According to r2SCAN, scandium trialuminide (I4/mmm, #139) has an interband part of Im ε(ω) at a photon energy of 0.5 eV of 62, an interband part of Im ε(ω) at a photon energy of 0.75 eV of 40, an interband part of Im ε(ω) at a photon energy of 1 eV of 29, an interband part of Im ε(ω) at a photon energy of 1.25 eV of 24, an interband part of Im ε(ω) at a photon energy of 1.5 eV of 23 and an interband part of Im ε(ω) at a photon energy of 2 eV of 31.
According to r2SCAN, strontium tantalum oxide (Sr4Ta2O9) (P21/c, #14) has a m*_DOS (electrons) of 1.1 m_e, a NC (300 K) of 2.7e+19 cm^-3, an energy of the next conduction band above the lowest one of 0.05 eV, a mh* of 6.4 m_e, a density-of-states mass md* for holes of 5.7 m_e and a 300 K effective density of valence-band states NV of 3.4e+20 cm^-3.
According to HSE06, potassium molybdenum fluoride (KMoF6) (Immm, #71) has a computed lowest direct bandgap of 2.20 eV.
At the r2SCAN level, potassium lithium gallium hydride (KLiGa2H8) (R-3, #148) shows a me* of 0.68 m_e.
At the r2SCAN+rVV10 level, potassium sodium lead chloride (K3Na3PbCl8) (R-3m, #166) shows a Na–Cl nearest-neighbor distance of 2.84 Å, a Pb–Cl nearest-neighbor distance of 2.88 Å and a K–Cl nearest-neighbor distance of 3.09 Å.
At the r2SCAN+rVV10 level, C12H6Br2Cu2FeN8 (C2/c) shows a m*_DOS (electrons) of 3.7 m_e, a NC (300 K) of 1.8e+20 cm^-3, an energy of the next conduction band above the lowest one of 0.00 eV, a mh* of 3.7 m_e, a density-of-states mass md* for holes of 4.9 m_e and a 300 K effective density of valence-band states NV of 2.7e+20 cm^-3.
At the r2SCAN+U level, Fe-langasite Fe3O14Si2Sr3Ta shows a 3d-projected electron count per Fe site in the occupied bands of 5.7, a DOS-weighted average of E − E_VBM over occupied Fe 3d states of -5.18 eV, a 5d-projected electron count per Ta site in the occupied bands of 2.3, a DOS-weighted average of E − E_VBM over occupied Ta 5d states of -3.63 eV, a 3p-projected electron count per Si site in the occupied bands of 0.9 and a DOS-weighted average of E − E_VBM over occupied Si 3p states of -3.81 eV.
At the r2SCAN+rVV10 shifted to the HSE06 gap level, C8H12FN7O3 (P-1, #2) shows a threshold energy for direct absorption of 1 per micrometer of 4.14 eV, a computed offset of the absorption onset above the band gap of 0.05 eV, a threshold energy for direct absorption of 10 per micrometer of 4.67 eV, a 589 nm absorption coefficient due to k-conserving transitions of 0.00 per μm and an ideal solar conversion efficiency of a 0.5 micron thick PV cell without phonon-assisted absorption of 0.0 %.